First-principles data

Q: What does r2SCAN give for an ordered alloy with Se substituting for 1 of 16 Si atoms in silicon (Si) (space group Fd-3m) (electrically neutral R3m cell of Si15Se, shear loading along [11-2] on (111), fully relaxed apart from the imposed shear) (remark: the cell distorts with no load, and only one orientation of that was followed; a metastable form, as the cell has a lower one with no load)?
A: The distance between the Si-Se neighbours that the load stretches most (at 11.4% shear strain) is 2.413 Å and the distance between the Si-Se neighbours that the load stretches most (at 11.8% shear strain) is 2.418 Å.